Simulation summary

Crystal & Symmetry & Theory & Remark & E_mix (ref. InP and GaP, both F-43m) [meV/atom] \\
\hline
CuAu-type GaInP2 & - & PBE+D3 & doubtful: it includes the strain energy of another functional's geometry & 18.79 \\
GaIn3P4 & P-43m & DFT-PBE & - & 16.62 \\